With DFT-r2SCAN, we obtain for Liᵢ⁰ in orthorhombic SrScAgSSe₂ (space group No. 63) (36-atom cell, from the pure elements) an E_f of 0.0 eV. Calculations on Mg_{Sn} in tetragonal Ag₆SnSb (space group No. 123) (1 in 4) with DFT-r2SCAN yield an a of 4.213 Å, a c-axis length of 8.522 Å, an average of the 12 shortest interatomic distances from the doping site of 2.938 Å and a ΔV/V (per-atom volumes) of -1.094 %. With MS-B86bl, we obtain for rhombohedral Mn₂CrGeS₆ (space group No. 146) an electronic DOS in a window of about ±0.4 eV centered on the Fermi energy of 0.507 states/eV per atom, a spin polarization around the Fermi energy of -20.75 % and a max. atomic spin moment m_s of 3.169 Bohr magnetons. Calculations on the (010) surface of Fe2Pt3 (space group Fdd2) (12.9 Å film) with DFT-r2SCAN (remark: doubtful: the cells may differ in a second way, such as a distortion that only some of them made, so their differences needn't come from the stated change) yield a work function φ of 4.6 eV. With DFT-PBEsol, we obtain for tetragonal Ti₄Ru₅Al (space group No. 123) an elastic stiffness constant C33 of 432.7 GPa, an elastic stiffness constant C44 of 90.83 GPa and a ν (Hill average) of 0.287. With SG4, we obtain for monoclinic HfSn₄S₉Se (space group No. 8) (remark: doubtful) an electron effective mass of 0.83 m0. With DFT-r2SCAN, we obtain for FeCoNi8 (space group P4/m) a magnetic moment per atom of 1.0 μB/atom. Calculations on orthorhombic BaAg₂InSn(010) surface (space group No. 44) (9.6 Å film) with DFT-PBEsol yield an electronic DOS in a window of about ±0.2 eV centered on the Fermi energy of 0.505 states/eV per atom. Calculations on TiRh5Ga4 (space group P4/mmm) with PET-OMAD-S (machine-learned potential) (remark: without LO-TO splitting) yield a highest-frequency Γ mode without LO–TO splitting of 290 1/cm. Calculations on In_{Cu} in tetragonal Ag₂CuAlSe₄ (space group No. 82) (1 in 4) with DFT-r2SCAN yield a substitutional energy of -1.8 eV. With DFT-r2SCAN, we obtain for the (10-10) surface of TiNiSi (space group P-62m) (10.5 Å film) an electronic DOS in a window of about ±0.2 eV centered on the Fermi energy of 0.707 states/eV per atom. With vdW-DF3-opt2, we obtain for K_{La} (3-fold site) in orthorhombic La₇Pt₂Te₂ (space group No. 44) (1 in 21) an electronic DOS in a window of about ±0.4 eV centered on the Fermi energy of 1.054 states/eV per atom.